Computed values

Calculations on the ligand transfer F* + Al(CH3)3 → CH3* + AlF(CH3)2, which hands CH3 to a top In atom (originally bonded to 3 O and 3 F) on fluorinated In<sub>2</sub>O<sub>3</sub>(111) surface of the bixbyite phase at a F coverage of 3.4 nm⁻² (in-plane supercell area: 1.78 nm2) with r2SCAN+rVV10 (remark: this method missed its lab check on barriers; a higher saddle may lie on the way; the reagent may bind far more strongly at the surface's O) yield an intrinsic activation energy (relative to the adsorbed reactant) of 1.13 eV and an overall activation barrier including product desorption (maximum energy increase from any state to a subsequent one) of 2.55 eV.